Calculated properties

## (10-10) wurtzite MgTe surface, 8.0 Å film
DFT (PBE) results
E_vac − E_CBM: 3.35 eV

## CrCl3, 2D sheet
PBE+rVV10L+U results
E_vac − E_CBM: 4.63 eV

## (11-20) ordered InP0.5Sb0.5 surface (R3m), 8.8 Å film
DFT (r2SCAN) results
E_vac − E_CBM: 3.82 eV

## ZrTiO4 (P21/m), (010) surface, 3.6 Å film
DFT (PBEsol) results
E_vac − E_CBM: 4.21 eV

## RbBr (Pm-3m), (110) surface, 5.6 Å film
HSE06@PBE results
E_vac − E_CBM: 1.23 eV

## InAs, (110) film, about 9 Å thick, with N for the outermost As
HSE03 results
remark: doubtful: the k-mesh, or the interpolation on it, may be too coarse
E_vac − E_CBM: 5.01 eV

## CdCl2 (R-3m), 2D sheet, 1 layer
revPBE+D3(BJ) results
E_vac − E_CBM: 3.95 eV

## (100) cristobalite-type AlPO4 surface (I-4), 10.2 Å film
PBE0@PBE results
E_vac − E_CBM: 3.74 eV

## (11-20) AlInCu2O4 surface (P-3m1), 6.2 Å film
PBE+U+D3(BJ) results
E_vac − E_CBM: 4.31 eV

## Al5P3As2 (R3m), (11-20) surface, 7.9 Å film
DFT (PBEsol) results
E_vac − E_CBM: 4.43 eV

## (100) B3N2As surface (Imm2), 8.6 Å film
DFT (PBE) results
E_vac − E_CBM: 4.19 eV

## ordered CrI2.5Cl0.5, 2D sheet
WC results
remark: doubtful
E_vac − E_CBM: 4.78 eV